N (Cmcm, No. 63), +1.5% strain applied along the [010] axis
functional: HSE06+D3
remark: doubtful: two programs disagree under rev-vdW-DF2
volume per atom: 21.4 Å³/atom

AgAlGeS4 (I-4, No. 82)
functional: WC
conduction-band effective mass: 0.59 m₀

Ca2AuCu (P4/mmm, No. 123)
functional: HSE06
volume per atom: 24.0 Å³/atom

In4AlAs5 (Imm2, No. 44)
functional: LDA
remark: doubtful: it includes the strain energy of another functional's geometry
formation enthalpy: -0.25 eV per atom

CdZn5S6 (R3m)
functional: PET-OMat-S+D3(BJ) (machine-learned potential)
orientation-averaged phonon thermal conductivity at room temperature: 10.84 W m-1 K-1
phonon thermal conductivity κph in the plane normal to c at room temperature: 12.12 W m-1 K-1
c-axis lattice thermal conductivity at room temperature: 8.289 W m-1 K-1
average lattice thermal conductivity of the isotopically pure crystal at room temperature: 11.55 W m-1 K-1

ZnY2ScN (P4/mmm, No. 123)
functional: vdW-DF2
mean density of states in a window of roughly ±0.2 eV centred on EF: 0.769 states/eV per atom

SnPb2CGe2 (I-4m2, No. 119), [001]–[110] shear strain: +5.4%
functional: r²SCAN
mean density of states in a window of roughly ±0.2 eV centred on EF: 0.239 states/eV per atom
strain energy: 8.683 meV/atom
σ_shear: 1.943 GPa

PdAu2Zn2 (R-3m, No. 166), P = 3 GPa
functional: MS0
volume per atom: 14.7 Å³/atom

Ir2Cu2Rh (C2/m, No. 12)
functional: PET-OMat-S (machine-learned potential)
GH: 108.0 GPa
Hill-averaged Young's modulus: 279.1 GPa
ν_VRH: 0.292
longitudinal sound velocity vl (polycrystalline): 4.950 km s⁻¹
transverse acoustic velocity vT in polycrystalline form: 2.683 km s⁻¹
θD from elastic constants: 373.4 K

Na2CaZnF6 (Fm-3m, No. 225)
functional: HSE06
theoretical lowest direct bandgap: 6.907 eV

SnPtS3Se (Cm)
functional: HSE06+D3(BJ)
frequency of the lowest Γ-point optical mode (negative values denote imaginary frequencies): 94.05 cm⁻¹

orthorhombic MgSiN2 (Pna21, No. 33), ε_biax = +0.75% in the (100) plane
functional: r²SCAN
theoretical electronic band gap: 4.67 eV
observed: unstrained MgSiN2 (Pna21): band gap 5.6 eV (X-ray emission and absorption)

Nb4B2SnS (P-6m2, No. 187)
functional: PET-OMat-S (machine-learned potential)
volume per atom: 15.5 Å³/atom

BaBiAsB2O7 (R3)
functional: PBEsol
transverse acoustic velocity vT in polycrystalline form: 2.102 km s⁻¹
θD from elastic constants: 296.5 K

BaSr2Mg2O5 (C2/m)
functional: r²SCAN
conduction-band effective mass: 0.61 m₀

Bi2Rh (C2/m, No. 12)
functional: HSEsol
theoretical electronic band gap: 0.00 eV
observed: Bi2Rh (phase not stated): band gap 0 eV (a metal, no gap)